Simulation summary

formula, system, functional, remark, result
reaction Ir(EtCp)(cod)* → Ir(cod)* + (EtCp)* on Ir(111) precovered with 0.6 (EtCp) per nm², "1.61 nm² cell, cod: 1,5-cyclooctadiene", r²SCAN+rVV10//rev-vdW-DF2, "the same calculation in rev-vdW-DF2 missed its lab check on clean surfaces' barriers; a lower path, on which other bonds change too, may exist; the saddle is mainly another motion than the bond's breaking", activation barrier from the adsorbed reactant 1.21 eV
SiHI* dissociation to SiH* and I* on C54-phase TiSi2(131) with mixed Si/Ti termination (indexed with a < b < c), -, RPBE//rev-vdW-DF2, -, activation barrier from the adsorbed reactant 0.02 eV
reaction Ni(CH3CH(CH3)NC(CH2)NCH(CH3)CH3)(iPr-amd)* → Ni(iPr-amd)* + CH3CH(CH3)NC(CH2)NCH(CH3)CH3* on Si-terminated NiSi2(111), "iPr-amd: N,N'-diisopropylacetamidinate", rev-vdW-DF2, "this method missed its lab check; close to its periodic image, so may depend on the cell's size", activation barrier from the adsorbed reactant 0.15 eV
Si(CH3)2(OH)* fragmentation step giving Si(CH3)2* + OH* on an Ru(0001) slab, -, r²SCAN+rVV10//rev-vdW-DF2, the same calculation in rev-vdW-DF2 missed its lab check, activation barrier from the adsorbed reactant 0.78 eV
elementary step Al(CH2CHCH2)I2* → AlI2* + CH2CHCH2* on CoAl(110) with mixed Al/Co termination, -, rev-vdW-DF2, "this method missed its lab check; an adsorbate has partly split; close to its periodic image, so may depend on the cell's size; only an estimate, as no saddle converged", activation barrier from the adsorbed reactant 0.66 eV
elementary step SiCH3* → CH3* + Si* on the Si-terminated (10-12) surface of NbSi2, -, optB88-vdW//rev-vdW-DF2, the same calculation in rev-vdW-DF2 missed its lab check; the surface itself rearranges, activation barrier from the adsorbed reactant 1.69 eV
surface reaction Al(CH3)2I_ads → Al(CH3)2_ads + I_ads on single-crystal Mo(111), -, rev-vdW-DF2, this method missed its lab check, activation barrier from the adsorbed reactant 0.08 eV; energy of the transition state relative to the gas-phase reactant -3.44 eV
the reaction CH3C(CH2)CH2* → tmm* + H* on Ru/Si-terminated CsCl-type RuSi(110), tmm: trimethylenemethane, optB88-vdW//rev-vdW-DF2, the same calculation in rev-vdW-DF2 missed its lab check, activation barrier from the adsorbed reactant 1.09 eV
reaction CHCHCHCHCCH* → CHCHCH* + CHCCH* on Si-terminated PtSi(011) (axes b < a < c), -, RPBE//rev-vdW-DF2, -, activation barrier from the adsorbed reactant 1.63 eV
surface reaction CH2CHCH2O_ads → CH2CHCH2_ads + O_ads on single-crystal Rh(111), -, optB88-vdW//rev-vdW-DF2, the same calculation in rev-vdW-DF2 missed its lab check, activation barrier from the adsorbed reactant 0.67 eV
reaction SiCl* → Cl* + Si* on Si-terminated hexagonal MoSi2(10-11), -, optB88-vdW//rev-vdW-DF2, the same calculation in rev-vdW-DF2 missed its lab check, activation barrier from the adsorbed reactant 0.70 eV
the reaction AlCl4* → AlCl3* + Cl* on Al/Ir-terminated IrAl(110), -, rev-vdW-DF2, this method missed its lab check; an earlier saddle may be higher, activation barrier from the adsorbed reactant 0.22 eV
surface reaction ZnCl2_ads → ZnCl_ads + Cl_ads on single-crystal Cu(111), -, r²SCAN+rVV10//rev-vdW-DF2, the same calculation in rev-vdW-DF2 missed its lab check; the saddle is mainly another motion than the bond's breaking, activation barrier from the adsorbed reactant 0.06 eV; energy of the transition state relative to the gas-phase reactant -1.62 eV
surface reaction SiHI* → SiI* + H* on the Ni-terminated δ-Ni2Si(100) surface (axes b < a < c), -, optB88-vdW//rev-vdW-DF2, the same calculation in rev-vdW-DF2 missed its lab check, activation barrier from the adsorbed reactant 0.23 eV
Mo(NH3)I* dissociation to MoI* + NH3* on β-Mo2N(001) (Mo/N termination), -, rev-vdW-DF2, this method missed its lab check, activation barrier from the adsorbed reactant 0.76 eV
surface reaction CH3N(CH2)CH2CH(CH3)O_ads → CH3N(CH)CH2CH(CH3)O_ads + H_ads on single-crystal Ni(111), -, rev-vdW-DF2, this method missed its lab check, activation barrier from the adsorbed reactant 0.62 eV
*CH3C(CH3)N → *CH3C(CH2)N + *H on the Ni/Si-terminated NiSi(111) facet, -, RPBE//rev-vdW-DF2, -, activation barrier from the adsorbed reactant 0.88 eV
the reaction cyclo[CCCHCHCHCH]* → CCHCHCHCHC* on Si-terminated Mo3Si(110), -, RPBE//rev-vdW-DF2, -, activation barrier from the adsorbed reactant 1.54 eV
the reaction Al(CH3CH(CH2)CH3)3* → Al(CH3CH(CH2)CH3)2* + CH3CH(CH2)CH3* on Al/Ni-terminated NiAl(110) precovered with 1.8 (Cp) per nm², 1.64 nm² cell, r²SCAN+rVV10//rev-vdW-DF2, the same calculation in rev-vdW-DF2 missed its lab check on clean surfaces' barriers; an adsorbed state may be short-lived; the saddle has no imaginary mode on a rigid slab; getting through the layer probably has a higher barrier, activation barrier from the adsorbed reactant 0.54 eV